First-principles data

Q: What does vdW-DF3-opt1 give for the (101) surface of Pd4Te [P-421c] (7.9 Å film)?
A: The density of states within about 0.2 eV of the Fermi level is 0.791 states/eV per atom.

Task: estimate the DFT (r2SCAN) result for La3PdZn(100) surface [C2/m] (8.2-Å-thick slab).
Answer: density of states within about 0.2 eV of the Fermi level 1.042 states/eV per atom

Task: estimate the MS0 result for Ti3In3Al2(10-10) surface [P-62m] (12.8-Å-thick slab).
Answer: density of states within about 0.2 eV of the Fermi level 0.616 states/eV per atom

Task: estimate the DFT (r2SCAN) result for the (11-20) surface of Pt3Ag [R-3m] (8.3 Å film).
Answer: density of states within about 0.2 eV of the Fermi level 1.351 states/eV per atom

Task: estimate the hybrid DFT (HSE06) result for Mg4Pd5Au [P4/mmm].
Answer: density of states within about 0.2 eV of the Fermi level 0.231 states/eV per atom

Q: What does optB88-vdW give for Rh5Pt3(110) surface [P4/mmm] (7.7-Å-thick slab) (remark: doubtful)?
A: The density of states within about 0.2 eV of the Fermi level is 1.674 states/eV per atom.

Q: What does WC give for Zr8N3O2(100) surface [C2/m] (15.6-Å-thick slab)?
A: The density of states within about 0.2 eV of the Fermi level is 0.747 states/eV per atom.

Q: What does DFT-PBEsol give for a (0001) film of Sc3Zr (about 8 Å thick)?
A: The density of states within about 0.2 eV of the Fermi level is 1.776 states/eV per atom.